## CaCu3Ga2Ru2O12 (#201)
r2SCAN+U results
highest NQR line (Ru): 3.01 MHz
field gradient Vzz (O): -7.80 ×10²¹ V/m²
field gradient's asymmetry (O): 0.63
quadrupole coupling size (O): 4.83 MHz
highest NQR line (O): 1.36 MHz